Co in Fm-3m, Ti_Co-N_i pair, 1.93 Å pair in a 108-site cell, 4 host atoms common to both first shells, N–Co coordination number 5 by DFT (r2SCAN) -> minimum N-Co distance 1.85 Å
3C-SiC in F-43m, Mo_i migration, path: the lowest for long-range travel, charge +1 by DFT (r2SCAN) (remark: not checked against measurements) -> activation energy for migration under hydrostatic strain, volume change -1.5% 1.686 eV, activation energy for migration under hydrostatic strain, volume change +1.5% 1.677 eV, E_m at -2% biaxial (001) in-plane strain, most favourable orientation 1.728 eV, E_m at +2% biaxial (001) in-plane strain, most favourable orientation 1.699 eV, migration energy at -1% strain under uniaxial stress along [110], most favorable orientation 1.685 eV, migration energy at +1% strain under uniaxial stress along [110], most favorable orientation 1.713 eV
amorphous oxide with a metal composition of In:Ga:Zn = 1:1:4, Zn atom (bonded to 4 O; 3.88 Å from the defect) at interstitial H (charge +1; as a hydroxyl; nearest metals Zn at 2.4 Å, Ga at 2.4 Å, Zn at 2.6 Å, In at 2.7 Å and Ga at 2.8 Å) by HSE06 on r2SCAN geometries (remark: such values missed their lab check; a learned potential made the glass; includes a lasting rearrangement of the glass) -> ⁶⁷Zn quadrupolar coupling constant C_Q -17.8 MHz
reaction Rh(EtCp)(cod)* + H* → Rh(cod)* + EtCpH* on Rh(211), EtCpH: 1-ethylcyclopentadiene, cod: 1,5-cyclooctadiene by rev-vdW-DF2 (remark: the saddle is only one stage's, and another may be higher; a lower path, on which other bonds change too, may exist; the barrier may be far too high, as the path may not begin at the reactant's lowest pose; DFT didn't follow the whole path) -> TS Rh···C distance (bond cleavage) 2.17 Å, transition-state C–H distance for the bond being formed 1.45 Å, ν‡ (magnitude of the imaginary frequency, fixed slab) 872 cm-1, net Bader charge on the adsorbate in the activated complex -0.18 e, zero-point energy correction to the forward activation energy -0.02 eV
amorphous In-Zn-O with In:Zn = 1:2, Zn atom (with a share of the trapped electrons; neighbours O at 1.96, 2.01 and 2.04 Å; nearest metal In at 2.61 Å; 1.57 Å from the defect) at an O vacancy (charge 0; the missing O was bonded to 1 In and 3 Zn; nearest metals Zn at 1.6 Å, In at 1.6 Å, Zn at 2.2 Å, Zn at 2.8 Å and In at 3.3 Å) by r2SCAN ΔSCF (remark: not checked against measurements; a learned potential made the glass; it may ionize in a larger cell) -> ΔBE(Zn 2p) relative to the Zn mean in the defect-free film -0.11 eV
near-interface Si dangling bond with three Si back-bonds at HfSiO4/Si(001), 0.5 Å into the Si from interface 2, the lower (001) face of Si against HfSiO4, total charge 0, reaction: Si• + H2O → Si-OH + H by HISS (remark: one path at one site in one model; the released atom ends up bonded, not free; an end point may not be fully relaxed; the path dips below its start; not checked against measurements) -> reaction energy ΔE_r (E_FS − E_IS) -0.23 eV
gaseous TeCl(NEt2), name: chloro(diethylamido)tellurium by binary-encounter-Bethe (BEB) theory on G0W0 levels//ωB97X-D3(BJ) (remark: not checked against measurements) -> electron-impact total ionization cross section (TICS) at 10 eV 0.722 Å², electron-impact total ionization cross section (TICS) at 12 eV 1.76 Å², electron-impact total ionization cross section (TICS) at 15 eV 4.59 Å², electron-impact total ionization cross section (TICS) at 20 eV 9.88 Å², electron-impact total ionization cross section (TICS) at 30 eV 17.1 Å², electron-impact total ionization cross section (TICS) at 50 eV 22.5 Å²
InP, point defect In_P, charge +3, spin 1/2, about Cs symmetry, nucleus: P with 4 In at 2.56 to 2.60 Å, 3.31 Å from the atom with the most spin, mean of 2 alike by r2SCAN on HSE06 geometries (remark: this charge is never the stable one) -> Voronoi atomic spin population ρ 0.078 electrons
amorphous Ga-Zn-O with Ga:Zn = 5:1, O atom (bonded to 3 Ga; 3.43 Å from the defect) at interstitial H (charge -1; as a hydroxyl; nearest metals Zn at 2.5 Å, Ga at 2.5 Å, Ga at 2.5 Å, Ga at 2.6 Å and Ga at 2.8 Å) by DFT (r2SCAN) (remark: not checked against measurements; a learned potential made the glass; metals trap two of the electrons; includes a lasting rearrangement of the glass; without the cell's charged background, about 0.2 eV higher per unit of positive charge; with the core hole its sign may differ) -> O 1s BE shift (initial state only) vs. mean O BE of the defect-free film -0.13 eV, initial-state O 1s core-level shift (CLS) from the same atom's binding energy in the pristine structure -0.11 eV
SrO-terminated (001) surface of tetragonal SrTiO3, bare before adsorbing 14.9 HF per nm², 1.21 nm² surface cell by r2SCAN+rVV10 (remark: a rebuilt layer, which a real surface needn't reach) -> mean Bader charge before modification of surface Ti bonded to 1 F of the added atoms 2.32 e, mean QTAIM (Bader) atomic charge of surface Ti in the modified surface, 1 added F attached 2.34 e, avg. Ti-O back bond length, surface before modification, intact bonds, surface Ti with 1 added F 1.957 Å, post-modification average Ti–O back-bond distance (unbroken bonds) at surface Ti sites with 1 added F 1.948 Å
interstitial H in amorphous In-Mg oxide (In:Mg = 5:1), 145-atom sample no. 3, Fermi level at the conduction band minimum, against ½H2 by HSE06 (relaxed in HSE06) (remark: a learned potential made the glass; not checked against measurements) -> lowest defect formation energy over all sites, charge state +1 -1.40 eV, formation energy at the most stable site in charge state -1 (hydride only at charge -1) 1.18 eV
bare (110)-oriented tungsten surface, surface W atom (bonded to 10 W, and to Cl of the adsorbate; level with the adsorbate-free surface's top heavy atom; one of 2 alike) beside reacted SiH3Cl (split into SiH3 (on W) and Cl (on W)), adsorbed at an areal density of 0.88/nm² by r2SCAN ΔSCF on r2SCAN+rVV10 geometries (remark: its lab check passed, but had no case like this; other products may be lower) -> W 4f7/2 BE (vs. E_F, one-point calibration to experiment) 31.23 eV, W 4f7/2 binding energy shift relative to the substrate peak -0.16 eV, initial-state component of the W 4f7/2 binding energy shift with respect to the substrate line -0.01 eV, final-state contribution to the W 4f7/2 core-level shift relative to the substrate peak -0.15 eV
otherwise clean Si0.5Ge0.5(001)-2×1, strained to the lattice of Si (−2.0%), reaction SiHCl2* → SiHCl* + Cl* (decomposition of an adsorbed fragment; the group's Cl moves to a surface Si atom that is three or more bonds from its site, and its Si atom bonds to a surface Si atom that is two bonds from its site) at the two atoms of one dimer (Si-SiHCl2 and Si-H), 2.36 nm² cell by transition-state theory on RPBE//r2SCAN+rVV10 (remark: r2SCAN+rVV10 missed its lab check on barriers; a state with two lone dangling bonds may have a lower, spin-polarized form; one random arrangement of the alloy) -> log10(k/s⁻¹) at 400 °C 6.7, log10(k/s⁻¹) at 600 °C 8.0, log10(k/s⁻¹) at 800 °C 8.8, log10(k/s⁻¹) at 1000 °C 9.4
HfSiO4 in I41/amd, point defect Ni_Hf, total spin moment of 3 μB in the -1 charge state and 2 μB in the -2 charge state by hybrid DFT (HSE06) (remark: a real capture probably passes through an excited state; such barriers missed their lab check, and real ones can be far lower) -> classical barrier for hole capture at charge state -2 (configuration-coordinate diagram) 0.23 eV, Marcus hole-capture barrier, q = -2 0.13 eV
CH2C* → CHC* + H* on Al/Cu-terminated η2-CuAl(001) (axes b < c < a) by RPBE//rev-vdW-DF2 (remark: not checked against measurements) -> reaction energy E_rxn, non-interacting separate adsorbates 0.63 eV
the transition state of the gas-phase silylation Ti(CH3)2Cp2 + Si2H6 → Ti(SiH3)(CH3)Cp2 + SiH3CH3, singlet path by ωB97X-D3(BJ) -> length of the Ti-C bond being cleaved 2.44 Å, Mayer bond order of the breaking Ti–C bond 0.49, breaking Si–Si bond length 3.28 Å, Mayer bond order (MBO) of the Si–Si bond being broken 0.25, forming Ti–Si bond length 4.25 Å, Mayer bond order of the forming Ti-Si bond 0.07
neutral complex [La(C2O4)(OH)(H2O)5] in water, dodecahedral, singlet, ligand bound by 2 carboxyl O; ligand, in any protonation state: oxalate by B3LYP-D4/C-PCM with 12 explicit outer waters -> mean lanthanum–carboxyl oxygen bond length 2.595 Å, average lanthanum–hydroxide bond distance 2.488 Å, mean lanthanum–oxygen distance for inner-sphere water ligands 2.652 Å, number of H-bonds donated to outer-shell waters 9, number of solute–outer water hydrogen bonds with the solute as acceptor 8
aqueous cleavage of the Si-Si bond of SiF2-Si on an edge of a ten-atom cage cut from silicon and capped with H, as on a (100) face (a cluster model of silicon) by acid hydrolysis with H3O⁺, with 3 extra explicit water molecules and 1 M etchant, via an associative route by ωB97M-V/SMD//B3LYP-D4 (remark: this method missed its lab check; rough, as its top isn't a saddle; probably too high, as the hydronium must stay beside the bond) -> gas-phase electronic energy component of the Gibbs free energy of activation at 25 °C 257.3 kJ mol⁻¹, solvation contribution to the Gibbs free energy of activation (implicit solvent, 25 °C) -198.4 kJ mol⁻¹, zero-point energy contribution to the Gibbs free energy of activation at 25 °C 12.3 kJ mol⁻¹, thermal enthalpy contribution to the Gibbs free energy of activation at 25 °C -5.5 kJ mol⁻¹, entropy term (-TΔS) of the free energy barrier at 25 °C 65.9 kJ mol⁻¹
Zr/Ti(0001) (single adatom) by transition-state theory on RPBE with PBEsol's prefactor (remark: the same calculation in r2SCAN+rVV10 missed its lab check on barriers; only a scale, as the barrier is under 3 kT) -> surface-diffusion hop rate per path, lowest-barrier direction, 100 °C 5e+10 s⁻¹, surface-diffusion hop rate per path, lowest-barrier direction, 250 °C 1.1e+11 s⁻¹, surface-diffusion hop rate per path, lowest-barrier direction, 400 °C 1.6e+11 s⁻¹
transition state of the gas-phase protolysis SiCl(CH3)2(N(CH3)2) + HCl → SiCl2(CH3)(N(CH3)2) + CH4, via the spin-singlet route by ωB97X-D3(BJ) -> absolute frequency of the imaginary mode 351 cm-1, silicon–hydrogen interatomic distance for the additional bond joining the reactants 1.85 Å, Mayer bond order of the extra silicon–hydrogen bond connecting the two reactant fragments 0.15, Σq_Hirshfeld (atoms of reactant 1) 0.31 e
Ga/Al(100) (single adatom) by DFT-PBEsol (remark: the same calculation in r2SCAN+rVV10 missed its lab check on barriers) -> hopping barrier along the easiest diffusion direction 0.508 eV, activation energy for adatom exchange with a surface atom 0.296 eV
polar orthorhombic (Pca21) Hf0.5Zr0.5O2 with Al on 6.25% of the cation sites and H on 3.12% of the anion sites, stress-free, one quasi-random Hf15Zr15Al2O62H2 cell, uniform polarization reversal with oxygen crossing the cation planes, through Pbcm by DFT (LDA) (remark: not checked against measurements) -> energy barrier to polarisation reversal, ΔE_b 149.0 meV per formula unit, ΔE between final and initial polarization states, E_final − E_initial, with dopants kept on their original sites 32.0 meV per formula unit, half of the polarisation reversal 2P_s along the c-axis 72.2 μC cm⁻²
HfO2 in Pca21, Sc_Hf–C_O center, charge 0, spin 1/2, on the O site with 3 Hf at a mean 2.10 Å, about C1 symmetry, nucleus: O with 1 C at 1.42 Å, 1 Sc at 2.06 Å and 1 Hf at 2.14 Å, 1.42 Å from the atom with the most spin by hybrid DFT (HSE06) (remark: this charge is never the stable one; the electron may be partly the host's own) -> a_iso(¹⁷O) -12.9 MHz, anisotropic ¹⁷O hyperfine coupling constant b (A∥ = a + 2b) -19.4 MHz, ¹⁷O quadrupole coupling constant -7.57 MHz, quadrupolar asymmetry parameter η_Q 0.66, Voronoi atomic spin population ρ 0.114 electrons, spin-up minus spin-down s occupation in the atom's PAW sphere 0.002 electrons
layered hexagonal (held flat) AlN with Be on 16.7% of the cation sites and Si on 16.7% of the cation sites, stress-free, one quasi-random Al32Be8Si8N48 cell by r2SCAN+rVV10 -> effective coordination number around Al 4.5, average bond length l_av of Al 1.923 Å, effective coordination number around Be 3.2, average bond length l_av of Be 1.777 Å, effective coordination number around Si 4.1, average bond length l_av of Si 1.797 Å